Computed values

Task: estimate the vdW-DF3-opt1 result for Bi_In in rhombohedral In₂O₃ (1 in every 16 substituted).
Answer: calculated largest eigenvalue gap in the neighborhood of the Fermi level 0.954 eV and calculated HOMO-LUMO energy gap ΔEHL 0.954 eV
Experiment gives undoped In2O3 (corundum type, R-3c) a band gap of 3.0 eV (approximate).

Q: What does HSEsol give for Ti₃Nb₃Ta₂C₆ (space group Pm)?
A: The volume is 11.7 A^3/atom.